Computed values

Ta_4 cluster on monolayer MoTe₂, lowest flat-lying form; r²SCAN+rVV10 (remark: the flat form isn't level); smallest Ta-Ta separation within the cluster: 2.45 Å; closest contact with a surface Te atom: 2.75 Å; net Bader charge of the cluster: 1.16 e; Hirshfeld net spin population N↑ − N↓ of the cluster: 1.1 μB; E_adh, frozen free-cluster reference (positive = bound): 4.33 eV